Calculated properties

[DFT (PBEsol)] rhombohedral PbSnSeTe [R3m], (112̄0) surface, 4.4 Å thick film: ionization potential = 4.66 eV
[MACE-MPA-0+D3(BJ) (machine-learned potential)] rutile TiO2 [P42/mnm], neutral Ti vacancy, 24-atom cell, O-rich: energy of formation = 5.25 eV
[SevenNet-0 (machine-learned potential)] orthorhombic PdNi [Pmmn] (remark: without LO-TO splitting): highest-frequency Γ mode without LO–TO splitting = 215 cm⁻¹
[DFT (PBEsol)] TaC, film, in (110) orientation,, around 8 angstroms thick, outermost tantalum swapped out for zirconium: near-Fermi-level density of states (DOS, window half-width ≈ 0.2 eV) = 0.257 states/eV per atom
[DFT-LDA] NbAsP, film, in (100) orientation,, film thickness ~8 Å, plane indexed on the ordered lattice, Sb replacing the outermost As atoms: near-Fermi-level density of states (DOS, window half-width ≈ 0.2 eV) = 0.468 states/eV per atom
[r2SCAN meta-GGA] orthorhombic ZrHf₂Ta₂N₅ [Imm2]: calculated energy gap = 0.00 eV
[optB86b-vdW] RuMnO4 [Cmmm] (remark: doubtful): near-Fermi-level density of states (DOS, window half-width ≈ 0.2 eV) = 0.536 states/eV per atom, spin polarisation in the vicinity of the Fermi level = 22.39 %, highest spin magnetic moment among all atomic sites = 2.537 μ_B
[HSE06@PBE] monoclinic SnSi₇C₈ [Pm], neutral V_Si defect (site 4 of 7), calculated in a cell of 32 atoms: calculated largest eigenvalue gap in the neighborhood of the Fermi level = 1.036 eV, calculated energy gap between occupied and unoccupied states = 0.842 eV
[r2SCAN meta-GGA] orthorhombic TaWSi₄ [Cmmm], (010) surface, 4.0 Å thick film: near-Fermi-level density of states (DOS, window half-width ≈ 0.2 eV) = 0.974 states/eV per atom
[DFT-LDA] GaAlAs2 [P3m1], (11-20) surface, 4.0 Å film (remark: doubtful: it includes the strain energy of another functional's geometry): surface energy = 0.71 J m-2
[PBE+D3(BJ)] monoclinic Cd₃HgSeS₃ [Pm] (remark: doubtful: it includes the strain energy of another functional's geometry): formation energy = -0.52 eV per atom
[DFT (PBE)] monoclinic Ga₃Al₃N₅As [Cm]: lattice constant a = 12.33 angstrom, lattice constant b = 3.298 angstrom, lattice constant c = 7.877 angstrom, β (conventional cell) = 105.7 deg
[DFT-LDA] defect chalcopyrite CdAl₂S₄ [I4̄], neutral V_Al defect (site 1 of 2), calculated in a cell of 35 atoms: cell spin magnetic moment = 1 μ_B, highest spin magnetic moment among all atomic sites = 0.113 μ_B
[r2SCAN+rVV10] monoclinic NbW₂S₆ [Cm]: calculated energy gap = 0.00 eV
[DFT (PBEsol)] trigonal Al₅GaAs₆ [P31m], (101̄0) surface, 12.1 Å thick film: ionization potential = 5.36 eV
[DFT (PBEsol)] orthorhombic GeSiO₄ [Cmmm], (100) surface, 6.1 Å thick film: calculated energy gap = 3.28 eV
[BLYP] tetragonal RuNi [P4/mmm], (101) surface, 10.6 Å thick film: near-Fermi-level density of states (DOS, window half-width ≈ 0.2 eV) = 1.516 states/eV per atom
[PET-OMat-S+D3(BJ) (machine-learned potential)] monoclinic SnGeS₄ [P2/m]: Hill-averaged shear modulus GH = 22.02 GPa, isotropic Young's modulus in the Voigt–Reuss–Hill (VRH) scheme = 55.57 GPa, Poisson's ratio νH in the Hill approximation = 0.262
[MEAM (force field)] rock-salt TiN, (110) surface, 10.4 Å thick film: surface energy = 2.47 J m-2
[PET-MAD-S 1.6 (machine-learned potential)] tetragonal Hf₂CN [P4/mmm]: θD from elastic constants = 510.0 K
[DFT-LDA] low cristobalite (SiO₂), (001) surface, 7.1 Å thick film: ionization potential = 8.37 eV; vs experiment: SiO2 (amorphous): ionisation energy = 9.4 eV
[DFT (PBEsol)] trigonal Cd₂HgZn₃Se₃Te₃ [P31m]: volume = 28.1 Å3/atom
[r2SCAN meta-GGA] rhombohedral TiCo [R3̄m]: near-Fermi-level density of states (DOS, window half-width ≈ 0.4 eV) = 1.022 states/eV per atom
[DFT (PBEsol)] GeSiN2O [Cc], (010) surface, 11.3 Å film: ionization potential = 6.64 eV